When MgHg2Se3 (space group Imm2) is calculated with r2SCAN, the average volume per atom is 28.4 Å^3/atom.

We ran r2SCAN on triclinic Nb3W2Mo3 (space group P-1) and found that its average volume per atom is 16.5 Å^3/atom.

When Cr3Si-type V3As is calculated with PBEsol, the average volume per atom is 12.8 Å^3/atom.

When orthorhombic La2YLuO4Te2 (space group Amm2) is calculated with LDA, the average volume per atom is 19.3 Å^3/atom.

When orthorhombic Ti2C (space group Pnma) is calculated with r2SCAN+D3(BJ)-ATM, the average volume per atom is 13.1 Å^3/atom.

When 1T-HfTe2 (space group P-3m1) is calculated with r2SCAN+D3(BJ), the average volume per atom is 30.7 Å^3/atom.

When monoclinic GdY3Sc4O12 (space group Pm) is calculated with HSE06, the average volume per atom is 12.3 Å^3/atom.

When tetragonal Ca4Ir4Ga2SiGe (space group I4mm) is calculated with HSE06, the average volume per atom is 20.6 Å^3/atom.

When MoRh3Al2 (space group P4/mmm) is calculated with PBEsol, the average volume per atom is 13.5 Å^3/atom.

We ran PET-OMAD-S (machine-learned potential) on monoclinic Sc3Se2S2 (space group C2/m) and found that its average volume per atom is 20.4 Å^3/atom.

We ran PET-OMAD-S (machine-learned potential) on rhombohedral Pd3Tl2SeS (space group R3m) and found that its average volume per atom is 19.8 Å^3/atom.

When TaNb3Zn4 (space group I4mm) is calculated with HSE06, the average volume per atom is 17.0 Å^3/atom.